amorphous multicomponent oxide with In, Ga and Zn cations in a mole ratio of 1:3:6, Zn atom (bonded to 4 O; to 5 O without the defect; 2.76 Å from the defect) at interstitial H (charge -1; as a hydroxyl; nearest metals Zn at 2.6 Å, Zn at 2.6 Å, Zn at 2.6 Å, Ga at 2.6 Å and Zn at 2.8 Å) by DFT (r2SCAN) (remark: such values missed their lab check; a learned potential made the glass; it may ionize in a larger cell; metals trap two of the electrons, and in HSE06 such forms are almost never as stable as charge +1; includes a lasting rearrangement of the glass; the sign means little, as η is near 1) => ⁶⁷Zn NMR quadrupolar coupling parameter C_Q 20.7 MHz, asymmetry parameter η of the electric field gradient tensor 0.97
interstitial H in amorphous In-Sn oxide (In:Sn = 9:1), 153-atom sample no. 1, Fermi level at the conduction band minimum, against ½H2 by HSE06 (relaxed in HSE06) (remark: a learned potential made the glass; not checked against measurements; includes a lasting rearrangement of the glass) => most-stable-site formation energy (charge -1, OH plus two adjacent trapped electrons) 0.64 eV
the gas-phase protolysis In(OH)F2 + H2O → In(OH)2F + HF by collision-limit rate theory on PBE0-D3(BJ)//ωB97X-D3(BJ) (remark: the same calculation in ωB97M-V missed its lab check on rates; no saddle was found, and the real rate may be far lower) => log10 k∞ at 100 °C (upper limit, k∞ in cm³ molecule⁻¹ s⁻¹) -12.9, log10 k∞ at 200 °C (upper limit, k∞ in cm³ molecule⁻¹ s⁻¹) -12.3, log10 k∞ at 300 °C (upper limit, k∞ in cm³ molecule⁻¹ s⁻¹) -11.8, log10 k∞ at 400 °C (upper limit, k∞ in cm³ molecule⁻¹ s⁻¹) -11.4
α-cristobalite SiO2(101) with OSiMe3 and OH coverages of 2.4 and 2.4 nm⁻², C atom (in a molecule with no bond to the surface; bonded to 2 H, C and Si) of intact adsorbed (3-aminopropyl)triethoxysilane, θ = 0.61 nm⁻² by r²SCAN ΔSCF on r²SCAN+rVV10 geometries (remark: not checked against measurements; one of several forms of this termination) => core-level C 1s binding-energy shift (relative to C bonded to 2 H, C and Si in gaseous APTES) -0.45 eV, initial-state part of the C 1s shift (relative to C bonded to 2 H, C and Si in gaseous APTES) 0.33 eV, final-state (screening) part of the C 1s shift (relative to C bonded to 2 H, C and Si in gaseous APTES) -0.78 eV
Cu(hfac)(cod)* → Cu(cyclo[CCH2CH2CHCHCH2CH2CH])(hfac)* + H* on the Al-terminated θ-CuAl2(001) surface with 3.8 C2H5 nm⁻² preadsorbed, 1.83 nm² cell, cod: 1,5-cyclooctadiene, hfac: hexafluoroacetylacetonate by harmonic transition-state theory on optB88-vdW//rev-vdW-DF2 (remark: the same calculation in rev-vdW-DF2 missed its lab check on clean surfaces' barriers; the layer rearranges into a higher form than its reference, and a lower one may exist; an adsorbed state may be short-lived; it may split as it lands; the barrier may be too high, as the path starts above the reactants' lowest state; the surface itself rearranges; may be too fast, as any rise to the separated fragments isn't counted) => log10 of the forward rate constant in s⁻¹ at 200 °C 0.3, log10 of the forward rate constant in s⁻¹ at 300 °C 2.4, log10 of the forward rate constant in s⁻¹ at 400 °C 3.9
amorphous multicomponent oxide with In, Ga and Zn cations in a mole ratio of 3:1:1, In atom (bonded to 5 O; 3.69 Å from the defect) at an O vacancy (charge 0; the missing O was bonded to 2 In and 2 Zn; nearest metals Zn at 1.4 Å, Zn at 1.5 Å, In at 2.4 Å, In at 2.6 Å and Zn at 3.6 Å) by DFT (r2SCAN) (remark: such values missed their lab check, which had only other elements; a learned potential made the glass) => C_Q(¹¹⁵In) -215 MHz, asymmetry parameter η of the electric field gradient tensor 0.23
Al3InAs4 (space group No. 215), tellurium substituting for arsenic (TeAs), ordered phase of the alloy by DD-RSH-CAM (remark: a charge may not be stable; this method missed its lab check) => (+/-) thermodynamic transition level above the valence band edge 2.20 eV, (+/-) thermodynamic transition level below the conduction band edge 0.06 eV
alpha-gallium nitride, interstitial molybdenum (Mo_i), charge +4, atom: Mo with 5 N at 1.75 to 2.26 Å and 5 Ga at 2.44 to 2.63 Å, part of the defect by r²SCAN ΔSCF (remark: such values missed their lab check, which had only other elements) => initial-state Mo 3d binding-energy shift with respect to the Mo_Ga defect with charge +3 -1.30 eV
gaseous CrCp(CO)(NO), name: carbonyl(cyclopentadienyl)(nitrosyl)chromium by G0W0@ωB97X-D3(BJ)//ωB97X-D3(BJ) (remark: not checked against measurements; spin-contaminated) => binding energy of occupied level 19, counted from the highest, with levels of like energy grouped 18.3 eV, binding energy of occupied level 20, counted from the highest, with levels of like energy grouped 19.4 eV, binding energy of occupied level 21, counted from the highest, with levels of like energy grouped 20.0 eV, binding energy of occupied level 22, counted from the highest, with levels of like energy grouped 21.4 eV, binding energy of occupied level 23, counted from the highest, with levels of like energy grouped 22.9 eV, binding energy of occupied level 24, counted from the highest, with levels of like energy grouped 27.3 eV
bare rutile TiO2(110), reaction MeOH → OMe* + H* (dissociative adsorption), 1.15 nm² cell by rev-vdW-DF2//r²SCAN+rVV10 (remark: r2SCAN+rVV10 missed its lab check on barriers; sensitive to the slab's thickness) => activation energy from the adsorbed state 0.17 eV, transition-state energy relative to the separated reactants -1.04 eV, reverse reaction barrier 0.31 eV
bixbyite indium oxide, zinc substituting for indium (ZnIn), In site type: 6 × O at mean 2.19 Å, spin polarization 1 μB at q = 0 and 0 μB at q = -1, metastable minimum used for q = 0 by DFT (r2SCAN) (remark: the same atoms are lower as another defect; the host also self-traps holes; from an extrapolated curve; such barriers missed their lab check, and real ones can be far lower) => classical barrier to hole trapping by the defect in charge state -1, from configuration-coordinate curves 0.01 eV, Marcus barrier for valence-band hole capture by the -1 charge state 0.00 eV
CoSi2(111) (bare, Si-Co-Si termination), Cl atom (bonded to Si and Co of the surface; one of 2 alike) of reacted SnCl4 (split into Cl2Sn (on Co and Si) and 2 × Cl (on Co and Si)), θ = 0.91 nm⁻² by r²SCAN on r²SCAN+rVV10 geometries (remark: other products may be lower) => Q_Bader of Cl (ground state) -0.67 e, net Bader charge of the core-ionized chlorine atom, core-hole charge included -0.10 e, increase in the adsorbate's Bader electron population with the core hole (an overestimate of the charge transfer) 0.51, peak-to-peak variation of the initial-state chlorine 2p3/2 shift among like atoms 0.07 eV
loss of one H atom from adsorbed CH3 to the Ir(100) surface, leaving CH2* and H* by harmonic transition-state theory on RPBE//rev-vdW-DF2 => log10 of the forward rate constant in s⁻¹ at 200 °C 12.0, log10 of the forward rate constant in s⁻¹ at 300 °C 12.2, log10 of the forward rate constant in s⁻¹ at 400 °C 12.3, log10 of the backward rate constant in site⁻¹ s⁻¹ at 300 °C and unit coverages 8.5
aminated monoclinic HfO2(001), with 3.8 bridging NH2 and 3.8 bridging OH per nm², band of the antisymmetric N-H stretch of NH2 bonded to two Hf (2 modes per cell) at the reacting site before the step N-H* + MoO2Cl2 → N-MoO2Cl* + HCl, 1.1 nm² cell by r²SCAN+rVV10 (remark: not checked against measurements) => integrated IR absorption intensity per cell, polarised along the surface normal 2.5 km/mol
fluorinated (001)-oriented m-ZrO2 slab with 7.5 bridge-bonded F atoms per nm², Si atom (in C3H9Si; bonded to 3 C, and to O of the surface) of reacted SiMe3Cl (split into C3H9Si (on O) and Cl (on Zr)), θ = 0.93 nm⁻² by HSE06 ΔSCF on r²SCAN+rVV10 geometries (remark: its lab check passed, but had no case like this; other products may be lower) => Si 2p3/2 core ionization energy (relative to the vacuum level of the surface with no adsorbate, calibrated using one experimental peak) 106.29 eV
amorphous InGaZnO4 (cooled at 270 K/ps), O atom (bonded to 3 In and 1 Zn; to 4 In and 1 Zn without the defect; 3.03 Å from the defect) at an O vacancy with one H 3.5 Å away (charge -1; as H on metal; the missing O was bonded to 1 In and 3 Zn; the metals nearest to the vacant site are In at 1.6 Å, In at 1.8 Å, Zn at 2.0 Å, Zn at 3.6 Å and In at 3.9 Å) by DFT (r2SCAN) (remark: such values missed their lab check; a learned potential made the glass; metals trap two of the electrons, and in HSE06 such forms are almost never as stable as charge +1; includes a lasting rearrangement of the glass) => ¹⁷O quadrupolar coupling constant C_Q 3.95 MHz, asymmetry parameter η of the electric field gradient tensor 0.78